## ZnPdNa2H6 (space group Fm-3m)
DFT (r2SCAN) results
r2SCAN logarithmically averaged phonon energy ħω_log: 79.1 meV
London magnetic penetration depth of the defect-free crystal from r2SCAN: 54 nm
clean-limit coherence length (r2SCAN): 99 nm
spread of SC gap Δ(k) over the FS, r2SCAN: 10 %
twice the first moment of the Eliashberg function α²F(ω) in r2SCAN: 5859 meV²

## RhTi2H2 (space group I4/mmm)
DFT-PBE results
average volume per atom: 10.0 Å³/atom

## AgC4N3 (silver tricyanomethanide) (space group Ima2)
r²SCAN, of the electrons alone results
birefringence Δn: 0.339
refractive index: 1.827

## wurtzite GaN (space group P63mc), temperature: 300, carriers: holes, doping: 18
DFT (r2SCAN) results
AMSET input longitudinal modulus: 349 GPa